Simulation summary

| Formula | Space group | Case | Theory | Remark | Result |
|---|---|---|---|---|---|
| intermetallic AuAlGa | F$\bar{4}$3m | - | PBEsol | - | density of states within about 0.4 eV of the Fermi level 0.293 states/eV per atom; energy of mixing from AuAl2 and AuGa2 in the Fm-3m structure 2.230 meV/atom |
| SrPd2Ge2 | I4/mmm | - | SCAN | - | density of states within about 0.4 eV of the Fermi level 0.507 states/eV per atom |
| hafnium tantalum carbide HfTaC$_{2}$ | P4/mmm | - | LDA | - | density of states within about 0.4 eV of the Fermi level 0.244 states/eV per atom |
| 1T-TiS$_{2}$ | P$\bar{3}$m1 | neutral Ti vacancy defect, 27-atom supercell at +1.5% (0001) epitaxial strain | GFN1-xTB (tight binding) | - | density of states within about 0.4 eV of the Fermi level 0.571 states/eV per atom |
| In$_{4}$B$_{2}$P$_{3}$As$_{3}$ | Cm | - | WC | - | density of states within about 0.4 eV of the Fermi level 0.048 states/eV per atom |
| ZrGe2 | P21/m | - | PBEsol | - | density of states within about 0.4 eV of the Fermi level 0.273 states/eV per atom |
| intermetallic Fe$_{3}$Co | P4/mmm | - | r2SCAN+rVV10 | - | density of states within about 0.4 eV of the Fermi level 0.441 states/eV per atom; spin polarisation near the Fermi level -39.29 %; largest spin moment on one atom 2.808 μB |
| Sn$_{2}$GeSi$_{7}$C$_{2}$ | Cm | - | PBEsol | - | density of states within about 0.4 eV of the Fermi level 0.188 states/eV per atom |
| Si4GeC3 | P-43m | neutral C vacancy, 32-atom cell | r2SCAN | - | density of states within about 0.4 eV of the Fermi level 0.028 states/eV per atom |
| Sn$_{2}$S$_{2}$SeTe | P3m1 | neutral Te vacancy defect, calculated in a cell of 24 atoms | PBE+D3 | - | density of states within about 0.4 eV of the Fermi level 0.309 states/eV per atom |
| ordered Sn$_{0.5}$Ge$_{0.25}$Si$_{0.25}$ | R3m | Sb dopant on a Ge site, Sb doping level: 25% | PBEsol | - | density of states within about 0.4 eV of the Fermi level 0.261 states/eV per atom |
| HfTaSSe3 | Cm | - | r2SCAN+D3(BJ) | - | density of states within about 0.4 eV of the Fermi level 0.331 states/eV per atom |
| TaMoCo3Ni3 | Amm2 | neutral Co-on-Mo antisite, 32-atom cell | r2SCAN | - | density of states within about 0.4 eV of the Fermi level 0.681 states/eV per atom; spin polarisation near the Fermi level -23.08 %; net spin moment of the cell 11.46 μB; largest spin moment on one atom 2.079 μB |
| silver indium bismuth antimonide Ag$_{6}$In$_{8}$BiSb | Cm | - | PW91 | - | density of states within about 0.4 eV of the Fermi level 0.364 states/eV per atom |
| fcc In | - | - | PBEsol | doubtful | density of states within about 0.4 eV of the Fermi level 0.479 states/eV per atom |
| intermetallic Zr$_{2}$Fe | I4/mcm | Cu dopant on a Fe site, sublattice concentration 1/8 | PBEsol | - | density of states within about 0.4 eV of the Fermi level 1.095 states/eV per atom |